Computed values

r2SCAN gives Ca2CuGa3Ge4 (space group P-4m2) a magnitude of CQ(Cu) of 8.40 MHz and a highest nuclear quadrupole resonance frequency of copper of 4.20 MHz.
r2SCAN+rVV10 gives RbCsB2Cl8 (space group P-3, no. 147) a magnitude of CQ(Rb) of 2.30 MHz, a highest nuclear quadrupole resonance frequency of rubidium of 1.15 MHz, a B-site Vzz of -0.086 ×10²¹ V/m², an asymmetry parameter of the electric field gradient at B of 0.00, a magnitude of CQ(B) of 0.084 MHz and a highest nuclear quadrupole resonance frequency of boron of 0.042 MHz.